Simulation summary

Crystal, Symmetry, Functional, Result
IrCoZrSc, "F-43m, no. 216", r²SCAN, shear modulus 74.1 GPa; Young's modulus 192 GPa; Poisson ratio 0.30; density 9.57 g/cm³; hydrostatic bulk modulus 157 GPa; universal anisotropy index 0.01
Ga4AgLa5, "P4/mmm, no. 123", r²SCAN, formation energy -0.55 eV/atom